Simulation summary

Calculations on triclinic Pd4Pt16As5Se11 (space group P1) with r²SCAN yield an E_form of -0.4 eV per atom.
Calculations on Zn2AsP (space group P212121) with r2SCAN+rVV10 yield an E_form of -0.2 eV per atom.
With r2SCAN+U, we obtain for rhombohedral MgZnNi3O8 (space group R-3m) an E_form of -1.2 eV per atom.
Calculations on trigonal YIn11N12 (space group P3m1) with r2SCAN+rVV10 yield an E_form of -0.3 eV per atom.
Calculations on trigonal Cs2PdC2 (space group P-3m1) with r²SCAN yield an E_form of -0.1 eV per atom.
With r²SCAN, we obtain for tetragonal HgZnI4 (space group I-4) an E_form of -0.5 eV per atom.
Calculations on cubic LiCa4Ni3H12 (space group Im-3m) with r²SCAN yield an E_form of -0.5 eV per atom.
Calculations on Tl2O (space group R-3m) with r²SCAN yield an E_form of -0.7 eV per atom. Measurements on Tl2O (hexagonal, R-3m) find a formation enthalpy of -178 kJ/mol (298 K).
Calculations on orthorhombic LaCdScO4 (space group Pnma) with r²SCAN yield an E_form of -3.0 eV per atom.
With PBE0, we obtain for tetragonal strontium dioxide (space group I4/mmm) an E_form of -1.9 eV per atom. Measurements on it find a formation enthalpy of -156.4 kcal/mol, or -2.261 eV/atom (single crystal, 298 K).
Calculations on cubic LiNb6Ir (space group Pm-3) with r²SCAN yield an E_form of -0.1 eV per atom.
With r²SCAN, we obtain for cubic Mg6Sn2NH (space group Fm-3m) an E_form of -0.4 eV per atom.
With r²SCAN, we obtain for ZnSiTeO6 (space group P42nm) an E_form of -1.8 eV per atom.
Calculations on HfGeO4 (space group I41/a) with r²SCAN yield an E_form of -2.8 eV per atom.
With r²SCAN, we obtain for hexagonal Mo3GeB4 (space group P-6m2) an E_form of -0.3 eV per atom.
Calculations on KLaP2S6 (space group P21/c) with r2SCAN+rVV10 yield an E_form of -1.2 eV per atom.
With r²SCAN, we obtain for hexagonal Pt2B (space group P63/mmc) an E_form of -0.2 eV per atom.
With r2SCAN+U, we obtain for monoclinic Li2CrO3 (space group C2/c) an E_form of -2.2 eV per atom.
Calculations on ZrNb2WO4(AsO4)4 (space group P4) with r2SCAN+rVV10 yield an E_form of -2.1 eV per atom.
With r²SCAN, we obtain for monoclinic Li5SiSb4 (space group C2/m) an E_form of -0.4 eV per atom.
With HSE, we obtain for CaMg4SnBi2 (space group R-3m) an E_form of -0.5 eV per atom.
Calculations on orthorhombic YbNiC2 (space group Amm2) with GGA-PBEsol yield an E_form of -0.3 eV per atom.
With r²SCAN, we obtain for triclinic TlBaLaSi3O9 (space group P-1) an E_form of -3.0 eV per atom.
With r2SCAN+rVV10, we obtain for tetragonal TlBa8InSb6O24 (space group I-4m2) an E_form of -2.3 eV per atom.